Simulation summary

Ta2LuYO8 in #3 was studied in r²SCAN, where its ΔHf equals -3.58 eV/atom.